Simulation summary

Compound & Symmetry & System & Method & Result \\
\hline
ordered Hg$_{0.75}$Cd$_{0.25}$S & I$\bar{4}$2m & - & r²SCAN+rVV10 & mean phonon frequency 154 cm⁻¹; first-moment Debye temperature 296 K; widest gap in the phonon density of states 74 cm⁻¹; vibrational energy at 0 K 28.7 meV/atom; specific heat capacity at constant volume c$_{V}$ (T = 298 K) 0.222 J/(g K) \\
Cs$_{3}$AlGe$_{2}$O$_{7}$ & C2/c & mobile electrons & r²SCAN+SOC & largest ratio of power factor to scattering time at room temperature 2.7 ×10¹⁰ W/(m K² s); largest ratio of power factor to scattering time at 600 K 7.4 ×10¹⁰ W/(m K² s); largest ratio of power factor to scattering time at 900 K 13 ×10¹⁰ W/(m K² s) \\